DFT results

## KSbTe2 (R-3m), temperature: 600, bands: hse06, doping: 21
Boltzmann transport at a constant relaxation time (r2SCAN's bands fitted to HSE06's, with spin-orbit coupling) results
power factor S²σ at optimal electron doping at 600 K for a relaxation time of 10 fs: 8.9 μW/(cm K²)
best-axis power factor S²σ at optimal electron doping at 600 K for a relaxation time of 10 fs: 13.2 μW/(cm K²)
n-type PF_best/PF_worst at 600 K and the optimal doping for the best axis: 44.0
Seebeck coefficient at 600 K and a hole concentration of 10²¹ cm⁻³ in the constant relaxation time approximation: 164 μV/K
inertial (conductivity) effective mass at 10²¹ holes/cm³ and 600 K: 1.12 m₀
hole complexity factor at 600 K and p = 10²¹ cm⁻³: 5.5

## AlGeInN4Zn (I-4), temperature: 600, bands: hse06, doping: 21
Boltzmann transport at a constant relaxation time (r2SCAN's bands fitted to HSE06's, with spin-orbit coupling) results
power factor S²σ at optimal electron doping at 600 K for a relaxation time of 10 fs: 5.3 μW/(cm K²)
best-axis power factor S²σ at optimal electron doping at 600 K for a relaxation time of 10 fs: 5.3 μW/(cm K²)
n-type PF_best/PF_worst at 600 K and the optimal doping for the best axis: 1.0
Seebeck coefficient at 600 K and a hole concentration of 10²¹ cm⁻³ in the constant relaxation time approximation: 171 μV/K
inertial (conductivity) effective mass at 10²¹ holes/cm³ and 600 K: 1.44 m₀
hole complexity factor at 600 K and p = 10²¹ cm⁻³: 4.2